I-substituted In₂O₃ (Ia-3, 2.08% of O atoms replaced, dopant density 9.5×10²⁰ cm⁻³), neutral dopants on a regular lattice, r2SCAN cell of the dopant-free crystal, SOC off
functional: r2SCAN meta-GGA
remark: not checked against measurements
calculated average energy of the next-to-lowest dopant band within the band gap, referenced to the valence-band maximum: 0.56 eV
calculated minimum energy of the second-lowest defect band within the gap, measured from the valence-band edge: 0.54 eV
calculated top of the next-to-lowest impurity band within the gap, referenced to the VBM: 0.58 eV
electron occupancy of the next-to-lowest impurity band in the gap: 100 %
fraction of the second-lowest impurity band in the gap localized on I: 23 %
localization on the atoms neighbouring I of the second-lowest in-gap impurity band: 4 %

MgZnO₂ (Pmc2₁) with Sn replacing 3.12% of the Mg atoms, a dopant density of 6.6×10²⁰ cm⁻³, non-SOC calculation, ordered alloy host at its undoped r2SCAN lattice constants, periodic neutral impurity array
functional: TASK on r2SCAN geometries
remark: not checked against measurements
calculated average energy of the next-to-lowest dopant band within the band gap, referenced to the valence-band maximum: 1.71 eV
calculated minimum energy of the second-lowest defect band within the gap, measured from the valence-band edge: 1.66 eV
calculated top of the next-to-lowest impurity band within the gap, referenced to the VBM: 1.72 eV
electron occupancy of the next-to-lowest impurity band in the gap: 100 %
fraction of the second-lowest impurity band in the gap localized on Sn: 29 %
localization on the atoms neighbouring Sn of the second-lowest in-gap impurity band: 56 %